Computed values

olivine-type NaLuSiO4, 600 K by r²SCAN -> intragrain lattice thermal conductivity along a for a grain size of 100 nm 2.0 W/mK, intragranular κ_lat along the b axis (grain size 100 nm) 2.9 W/mK, single-grain lattice thermal conductivity κl (c axis, 100 nm grain) 2.2 W/mK